DFT results

Task: estimate the PBE0-D3(BJ)/SMD//B3LYP-D4 result for the aqueous cleavage of the Ge-Si bond of Ge(SiH3)(OH)2-SiH3 (a cluster model of SiGe) by H3PO4 (3 further explicit waters, etchant at 1 mol/L, direct path with no adduct) (remark: this method missed its lab check; ωB97M-V's barriers for Ge and SiGe are far above those from measured etch rates).
Answer: overall free-energy barrier ΔG‡ (25 °C, largest climb from the reactants or any earlier minimum) 149.5 kJ mol⁻¹ and log10 of the Eyring rate constant per bond (s⁻¹) at 25 °C and 1 M etchant -13.4

Task: estimate the LAK on r2SCAN geometries result for an O atom (bonded to 2 In and 2 Zn; 2.14 Å from the defect) at interstitial H (charge +1; as a hydroxyl; nearest metals Zn at 2.3 Å, In at 2.4 Å, In at 2.5 Å, Zn at 2.6 Å and In at 3.0 Å) in In-Ga-Zn oxide (amorphous, 5:1:6 metal atomic ratio) (remark: such values missed their lab check; a learned potential made the glass).
Answer: NQCC C_Q for ¹⁷O 2.25 MHz

Q: What does RPBE ΔSCF on r2SCAN+rVV10 geometries give for a Mo atom (bonded to 6 C) of intact adsorbed Mo(CO)6 on clean (100) facet of the cubic polymorph of TaN (distorted structure) (areal coverage of 0.65 per square nanometer) (remark: its lab check passed, but had no case like this; the thin slab distorts; the surface is metastable, as it has a lower form; the slab is probably too thin, so it may be 0.4 eV off; its calibration, in a metal, may not carry over; less sure for a transition metal in a compound)?
A: The EB(Mo 3d5/2) (EF = 0, calibrated to one experimental line) is 228.12 eV.

Q: What does DFT-PBEsol give for fcc Cu symmetric tilt Σ5 (210)/[001] GB with Ti solute (1 solute atom per 0.86 nm²) (remark: only its sign in r2SCAN was checked against measurements)?
A: The Rice-Wang ΔW_sep per solute, most favorable free-surface site on either side of the fracture (< 0 embrittling) is 0.08 eV.

Q: What does PBE0-D3(BJ)//ωB97X-D3(BJ) give for the gas-phase dissociative electron attachment e⁻ + Hf(NMe2)(OMe) → Hf(OMe) + NMe2⁻ (remark: not checked against measurements)?
A: The reaction threshold energy from thermochemistry at 0 K is 3.36 eV.

Task: estimate the transition-state theory on HSE06-D3(BJ)//r2SCAN+rVV10 result for the reaction O-[C3H9Si]* + HfCpCl3 → O-Hf(C5H5)Cl2* + [C3H9Si]Cl (HfCpCl3 = trichloro(cyclopentadienyl)hafnium) at a full inhibitor layer of (dimethylamino)trimethylsilane (bound by SiMe3(NMe2) + H* → SiC3H9* + C2H7N; 2.8 per nm²) on non-crystalline SiO2 with 4.1 surface OH groups per square nanometer (1.45 nm² periodic slab, gas held at 10 Pa) (remark: not checked against measurements; one patch of a glass that a learned potential made; the slab has a lower form; with estimated vibrations).
Answer: log10 of net reaction events per site per second at 150 °C, disregarding competing reactions -19.2, log10 of net reaction events per site per second at 250 °C, disregarding competing reactions -16.0 and log10 of net reaction events per site per second at 350 °C, disregarding competing reactions -13.9

Task: estimate the ωB97M-V//ωB97X-D3(BJ) result for gaseous HfF⁺ (singlet, cation of: hafnium monofluoride) (remark: spin-contaminated).
Answer: Eel(S = 1) − Eel(S = 0) 0.36 eV

Task: estimate the HSE06 on r2SCAN geometries result for a Ga atom (bonded to 5 O at 1.83 to 2.11 Å) in In-Ga-Zn oxide (amorphous, 10:1:1 metal atomic ratio) (pristine structure from quench run 2) (remark: such values missed their lab check; a learned potential made the glass).
Answer: ⁷¹Ga quadrupole coupling C_Q (eQV_zz/h) 17.1 MHz

Task: estimate the DD-PBE0 on HSE06 geometries result for C on O's site next to interstitial F in monoclinic HfO2 (P21/c) (charge 0, spin 1/2, on the O site with 3 Hf at a mean 2.08 Å, about C1 symmetry, nucleus: Hf with 7 O at 2.04 to 2.22 Å, 3.29 Å from the atom with the most spin) (remark: a lower, rearranged state exists).
Answer: site spin magnetisation (Voronoi-cell integration) 0.012 electrons

Q: What does CCSD(T)//ωB97X-D3(BJ) give for the gas-phase dissociative ionization e⁻ + Mg(vinyl)2 → Mg(vinyl) + C2H3⁺ + 2 e⁻ (remark: not checked against measurements)?
A: The reaction threshold energy from thermochemistry at 0 K is 11.74 eV.

Q: What does a collision-limit estimate on PBE0-D3(BJ) give for the gas-phase reaction GaBr3(AsH3) → GaBr3 + AsH3 (remark: not checked against measurements)?
A: The log10 k∞ (s⁻¹), upper bound, 200 °C is 11.3, the log10 k∞ (s⁻¹), upper bound, 300 °C is 12.4 and the log10 k∞ (s⁻¹), upper bound, 400 °C is 13.1.

Task: estimate the optB88-vdW//rev-vdW-DF2 result for the reaction CH2CHC* → CHCHC* + H* on Rh(111) (remark: not checked against measurements).
Answer: surface reaction energy ΔE, each adsorbate in its own cell 0.13 eV

Q: What does r2SCAN+rVV10 give for single Pb atom on suspended monolayer h-BN with a six-atom nanopore (one ring missing), 6 rim atoms each saturated by one H (remark: not checked against measurements; assumes that the spin changes freely)?
A: The barrier to cross the sheet from its landing position is 1.32 eV.

Task: estimate the PBE0-D3(BJ) result for the gas-phase reaction MnI(CO)5 → Mn(CO)5 + I.
Answer: reaction enthalpy for bond cleavage at 298 K 211.4 kJ mol⁻¹ and ΔS of reaction at T = 298 K and p = 1 bar 142 J/(mol K)

Q: What does HSE06 on r2SCAN geometries give for a Zn atom (neighbours O at 1.87, 1.93 and 1.96 Å; nearest metal Zn at 2.85 Å; 2.19 Å from the defect) at an O vacancy (charge +1; the missing O was bonded to 1 In, 1 Ga and 2 Zn; nearest metals Ga at 1.9 Å, Zn at 2.2 Å, Zn at 2.2 Å, In at 2.9 Å and Ga at 3.2 Å) in In-Ga-Zn oxide (amorphous, 4:2:3 metal atomic ratio) (remark: a learned potential made the glass; this form is never the stable one in HSE06)?
A: The l = 0 component of the spin population in the atom's PAW augmentation sphere is 0.005 electrons, the p-projected spin density integrated over the atomic PAW sphere is 0.016 electrons and the d contribution to the atomic spin moment inside the PAW sphere is 0.013 electrons.

Task: estimate the transition-state theory on optB88-vdW//r2SCAN+rVV10 result for the reaction Ru(EtCp)(dmpd) → Ru(EtCp)* + dmpd* (Ru(EtCp)(dmpd) = (2,4-dimethylpentadienyl)(ethylcyclopentadienyl)ruthenium) at a full inhibitor layer of butylphosphonic acid (bound by BuPO3H2 → PC4H10O3* + ½ H2; 5.6 per nm²) on bare (100) face of TiN (1.78 nm² periodic slab, gas held at 10 Pa) (remark: not checked against measurements; a structure isn't fully relaxed; a surface atom is drawn up, over an unknown barrier; from a constrained structure, not a true saddle; its electronic state is in doubt; with estimated vibrations).
Answer: base-10 logarithm of the unimolecular rate constant from the adsorbed state in s⁻¹ at 250 °C -91.4

Q: What does r2SCAN+rVV10 give for anatase TiO2 co-doped with 2 Sc and 1 Mo on Ti sites per 8 formula units (lowest-energy configuration found, relaxed to zero stress, space group Cm) (remark: not checked against measurements)?
A: The O contribution to the valence band maximum is 0.98, the Mo-projected weight of the conduction band edge is 0.61, the Ti-projected weight of the conduction band edge is 0.14, the O-projected weight of the conduction band edge is 0.13 and the Sc-projected weight of the conduction band edge is 0.12.

Q: What does DFT-r2SCAN give for P on N's site at the threading mixed (a+c) dislocation in GaN (P63mc) (Burgers vector 1/3⟨11-23⟩, line along [0001], glide plane (1-100), lowest core structure found, one defect per 10.4 Å of line)?
A: The shortest interatomic distance from P in the bulk crystal (charge state 0) is 2.2 Å, the Löwdin charge of P in the bulk, charge state 0 is -0.21 e and the relaxation volume in the bulk, charge state 0 is 14.3 Å³.

Task: estimate the rev-vdW-DF2//r2SCAN+rVV10 result for GaCl3 on Si(100)-(2×1) with each dimer atom capped by a single Cl (molecular adsorbate, areal density 0.85 nm⁻²) (remark: not checked against measurements; counts from the monomer, though the vapour can be largely dimers).
Answer: Ead (negative values indicate attraction to the surface) -0.34 eV

Task: estimate the r2SCAN+rVV10 result for antimony-doped Hf0.5Zr0.5O2 in the polar Pca2_1 phase, Sb on 18.8% of cation sites with compensating V_O on 4.69% of O sites (fully relaxed, one Hf13Zr13Sb6O61 special quasirandom structure (SQS), single-domain, x_1 along the long axis and x_3 along P, with P referenced to fluorite) (remark: not checked against measurements).
Answer: stiffness coefficient C44 78 GPa, stiffness coefficient C55 60 GPa and stiffness coefficient C66 96 GPa

Task: estimate the r2SCAN with HSE06 band edges result for interstitial titanium in alpha-AlF3 (R-3c, rhombohedral) (remark: a lower state may be missing; the guest may have taken a host atom's site; the carriers may be the host's own; a charge may not be stable).
Answer: highest stable charge state 4 e

Task: estimate the ωB97M-V/C-PCM//B3LYP-D4 result for the aqueous cleavage of the Si-H bond of SiH(SiH3)2-H (a cluster model of silicon) by HO2⁻ (keeping its O-O bond) (explicit solvation by 3 further H2O, 1 mol dm⁻³ etchant, by an associative mechanism) (remark: this method missed its lab check; the change with temperature is unreliable).
Answer: log10 of the Eyring rate constant per bond (s⁻¹) at 80 °C and 1 M etchant 1.2

Q: What does RPBE ΔSCF on r2SCAN+rVV10 geometries give for a Ti atom (bonded to 4 N, and to Co of the surface) of intact adsorbed Ti(NMe2)4 on (111)-oriented CoSi2 with a bare surface ending in the atomic planes Si, Co, Si (areal coverage of 0.91 per square nanometer) (remark: its lab check passed, but had no case like this; its calibration, in a metal, may not carry over; less sure for a transition metal in a compound)?
A: The EB(Ti 2p3/2) (EF = 0, calibrated to one experimental line) is 455.21 eV.

Task: estimate the r2SCAN with spin–orbit coupling + Boltzmann transport with a constant mean free path result for La2IrIn8 (P4/mmm) (r2SCAN structure) (remark: not checked against measurements).
Answer: three-axis average of the transverse orbital MR at a field-mean free path product of 100 T nm 3.5 %, three-axis average of the transverse orbital MR at a field-mean free path product of 1000 T nm 75 %, orbital magnetoresistance with field parallel to current (average of three axes, B times mean free path = 100 T nm) 1.8 % and orbital magnetoresistance with field parallel to current (average of three axes, B times mean free path = 1000 T nm) 24 %